DFT results

Calculations on a neutral Sb-site vacancy in orthorhombic Ga6PAs3Sb2 in C222 (supercell of 24 atoms) with r²SCAN (remark: doubtful: the moment doesn't fit the electron count, so bands are partly filled on this k-mesh) yield a net spin moment of the cell of 0.760 μB and a largest spin moment on one atom of 0.132 μB. With r²SCAN, we obtain for a Sc atom occupying a Fe lattice site (next to 4 Fe and 4 Ge) in inverse Heusler Fe2CoGe (1 of 16 replaced) a density of states within about 0.4 eV of the Fermi level of 0.568 states/eV per atom, a spin polarisation near the Fermi level of -31.92 %, a net spin moment of the cell of 45.12 μB and a largest spin moment on one atom of 2.919 μB. With r2SCAN+rVV10, we obtain for neutral antisite Li on the Pb sublattice (site 1 of 2) in rhombohedral LiFePb2O6 in R3 (relative to the pure elements, supercell of 40 atoms) (remark: doubtful: it includes the strain energy of another functional's geometry) a formation energy of -0.25 eV. With revTPSS, we obtain for Cl substituting for S (site 1 of 2) in Pb7S3Se4 in C2/m (1 in 9) (remark: doubtful: it includes the strain energy of another functional's geometry) a substitution energy of -0.13 eV. Calculations on a C atom occupying a N lattice site in rhombohedral Hf3AuN in R-3m (1 of 7 replaced) with r²SCAN (remark: doubtful) yield a substitution energy of 1.53 eV. Calculations on a nanosheet of trigonal NiRe2O8 in P-3m1 (1-layer slab) with vdW-DF2 yield a net magnetic moment of 0.18 μB/atom. Calculations on orthorhombic W4RuIr3 in Fmm2 with r²SCAN yield a volume of 14.9 Å³/atom. With r²SCAN, we obtain for Li substituting for Zn in NaZnP in P63/mmc (1 in 8) (remark: doubtful) a net spin moment of the cell of 0.195 μB and a largest spin moment on one atom of 0.027 μB. Calculations on monoclinic Rb2PtTe2 in C2/m with HSE yield a computed widest gap near the Fermi level of 1.706 eV and a computed gap between filled and empty levels of 1.706 eV. With WC, we obtain for a film with its surfaces parallel to the (001) planes of Nb2Ru (film thickness ~10 Å) a density of states within about 0.2 eV of the Fermi level of 1.510 states/eV per atom. Calculations on Pb2Cd2SnSe5 in R-3m with GGA-PBEsol yield a computed smallest direct gap of 0.368 eV. With HSE, we obtain for neutral antisite Al on the In sublattice in orthorhombic InGa2AlAs4 in Pmm2 (relative to the pure elements, supercell of 32 atoms) (remark: doubtful: it includes the strain energy of another functional's geometry) a formation energy of -0.61 eV. With PET-OMat-S (machine-learned potential), we obtain for a Ni atom occupying a Fe lattice site (16-fold site) in cubic HfFe5 in F-43m (1 of 20 replaced) a substitution energy of -0.12 eV. With GGA-PBEsol, we obtain for a Zr atom occupying a Pt lattice site in L1₂-ordered Pt3Ag (1 of 24 replaced) a density of states within about 0.4 eV of the Fermi level of 0.798 states/eV per atom. With r²SCAN, we obtain for a Sb atom occupying a Bi lattice site in tetragonal RbMgBi in P4/nmm (1 of 8 replaced) a lattice constant a of 4.965 Å, a lattice constant c of 8.704 Å, a mean distance from the doped site to its 4 nearest neighbours of 2.945 Å and a change in volume per atom of -0.662 %. With HISS, we obtain for the monoclinic SrYCuS3 (010) surface in P2_1/m (3.9 Å thick layer) an electron affinity of 2.58 eV. With r²SCAN, we obtain for a neutral Te-site vacancy in rhombohedral SrNi2TeO6 in R3 (supercell of 40 atoms) (remark: doubtful: a label or description may not fit the structure that was computed) a mean outward shift of the defect site's first shell of neighbours of -0.003 Å. With HSE, we obtain for SrNi2F6 in P-31m a largest spin moment on one atom of 1.799 μB. With B3LYP, we obtain for monoclinic La2Ni2O5 in C2/c a computed widest gap near the Fermi level of 2.990 eV, a computed gap between filled and empty levels of 2.990 eV and a largest spin moment on one atom of 1.678 μB. Calculations on a Zn atom occupying an Al lattice site (next to 2 Co and 6 Ru) in orthorhombic Ru2CoAl3 in Fmmm (1 of 12 replaced) with r2SCAN+rVV10+SOC yield a density of states within about 0.4 eV of the Fermi level of 0.657 states/eV per atom. With r²SCAN, we obtain for tetragonal MgY2Pt3Ge4 in P-4m2 a density of states within about 0.4 eV of the Fermi level of 0.315 states/eV per atom. Calculations on the (11-20) surface of BaAgZn2 in R-3m (9.0 Å film) with HISS+SOC yield a work function of 2.90 eV. Calculations on the rhombohedral Sc4PtNi3 (11-20) surface in R-3m (11.2 Å thick layer) with GGA-PBEsol yield a surface energy of 1.45 J/m2. Calculations on a Cd atom occupying an In lattice site in hexagonal Sc3Ru2In3 in P-62m (1 of 9 replaced) with vdW-DF-cx yield a density of states within about 0.4 eV of the Fermi level of 0.706 states/eV per atom. Calculations on a Cr atom occupying a vanadium lattice site in tetragonal Ta2VSi2 in P4/mbm (1 of 6 replaced) with PBEsol+SOC yield a largest orbital moment on one atom, in size of 0.078 μB. Calculations on the orthorhombic Al2O3 (100) surface in Cmc2_1 (19.4 Å thick layer) with GGA-PBEsol yield a surface energy of 1.73 J/m2. Experimentally, Al2O3 (phase not stated) has a mean surface energy of 0.905 J/m² (face). Calculations on a neutral O-site vacancy (site 7 of 8) in triclinic Cd4Sn5GeO16 in P-1 (relative to the pure elements, supercell of 26 atoms) with GGA-PBEsol yield a formation energy of 4.06 eV. With SCAN0, we obtain for cubic Be6CdHgS8 in F-43m an energy of mixing from Be3HgS4 and Be3CdS4 in the P-43m structure of -0.038 meV/atom. With AM05, we obtain for the trigonal Ga3AlPAs3 (11-20) surface in P3m1 (7.9 Å thick layer) an ionization energy of 5.21 eV. Calculations on a neutral In-site vacancy in tetragonal Ni2CuIn in I-4m2 (supercell of 32 atoms) with HSE (remark: doubtful: the average over energy may be far from the value at the Fermi level itself, and can even change the other way) yield a density of states within about 0.4 eV of the Fermi level of 0.432 states/eV per atom. With LDA, we obtain for orthorhombic NbWS3Te in Pmm2 a density of states within about 0.4 eV of the Fermi level of 0.490 states/eV per atom. Calculations on a neutral Ta-site vacancy in orthorhombic Hf2TaMoSi2 in Pmc2_1 (relative to the pure elements, supercell of 24 atoms) with r²SCAN yield a formation energy of 3.45 eV.